PET-OMat-S (machine-learned potential) run on HfZrNbN₃ in Imm2 finished: enthalpy of formation = -1.55 eV per atom
MS2 run on In2BiSe4 in P4/nnc (remark: doubtful: it includes the strain energy of another functional's geometry) finished: enthalpy of formation = -0.48 eV per atom
PET-OMat-S (machine-learned potential) run on NbMo₅N₆ in P3̄m1 finished: enthalpy of formation = -0.56 eV per atom
DFT (LDA) run on VWSSe₃ in P3m1 (remark: doubtful: it includes the strain energy of another functional's geometry) finished: enthalpy of formation = -0.74 eV per atom
PBE+D3(BJ) run on HfSSe in C2/m finished: enthalpy of formation = -1.52 eV per atom
DFT (r2SCAN) run on KAlZr₂O₆ in Amm2 (remark: doubtful: it includes the strain energy of another functional's geometry) finished: enthalpy of formation = -3.09 eV per atom
DFT-PBE run on LaYAl₂O₆ in P4/mmm finished: enthalpy of formation = -3.19 eV per atom
DFT (r2SCAN) run on Ti₂Al₃C₄ in P6₃/mmc finished: enthalpy of formation = -0.57 eV per atom
DFT (r2SCAN) run on SrBaHf₂O₆ in P4/mmm finished: enthalpy of formation = -3.64 eV per atom
DFT (r2SCAN) run on V₃Mn₃Sn₂ in Amm2 (remark: doubtful: it includes the strain energy of another functional's geometry) finished: enthalpy of formation = 0.08 eV per atom
PBE+U run on Sr₂Cu₂VO₅ in Immm finished: enthalpy of formation = -2.03 eV per atom
DFT-PBE run on Hf6TiC7 in R-3m finished: enthalpy of formation = -0.98 eV per atom
PET-OMat-S (machine-learned potential) run on TaZrRuN₃ in P6̄ finished: enthalpy of formation = -0.53 eV per atom
DFT (r2SCAN) run on Sc₂AlGaO₆ in Cm (remark: doubtful: it includes the strain energy of another functional's geometry) finished: enthalpy of formation = -3.29 eV per atom
MACE-MPA-0 (machine-learned potential) run on Lu₂YAlO₆ in I4/m finished: enthalpy of formation = -3.28 eV per atom
SevenNet-0 (machine-learned potential) run on TaC (tantalum carbide) in P6̄2m finished: enthalpy of formation = -0.22 eV per atom [lab value: TaC (phase not stated): formation enthalpy -144.1 kJ/mol, or -0.7467 eV/atom (single crystal, 298.15 K, extrapolated to x = 1 from TaC_x data, oxygen bomb calorimetry)]
PET-OMAD-S (machine-learned potential) run on Cd₂SbCl in R3̄m finished: enthalpy of formation = -0.27 eV per atom
DFT-PBEsol run on CdN₂ in Pna2₁ finished: enthalpy of formation = 0.66 eV per atom
SevenNet-l3i5 (machine-learned potential) run on GdInGa2O6 in Cm finished: enthalpy of formation = -2.08 eV per atom
PET-OMat-S (machine-learned potential) run on ScTaPd₂Pb₂ in R3m finished: enthalpy of formation = -0.27 eV per atom
DFT-PBEsol run on Co₃PtNiSi₅ in P4mm (remark: doubtful: it includes the strain energy of another functional's geometry) finished: enthalpy of formation = -0.43 eV per atom
RPBE run on Sc3TiN4 in Pm-3m finished: enthalpy of formation = -1.66 eV per atom
MACE-MPA-0 (machine-learned potential) run on BaPbZr₂O₆ in Amm2 finished: enthalpy of formation = -2.98 eV per atom
LAK run on SnGeSi in Pm (remark: doubtful: it includes the strain energy of another functional's geometry) finished: enthalpy of formation = 0.12 eV per atom